DFT results

[LAK on r2SCAN geometries] amorphous InGaZnO4 of low density (4.75 g/cm³), O atom (bonded to 1 In and 3 Zn; 3.70 Å from the defect) at an O vacancy (charge 0; the missing O was bonded to 2 Ga and 1 Zn; nearest metals Ga at 2.1 Å, Ga at 2.4 Å, Zn at 2.6 Å, In at 3.6 Å and In at 3.6 Å) (remark: such values missed their lab check; a learned potential made the glass): quadrupole coupling C_Q of ¹⁷O = 3.41 MHz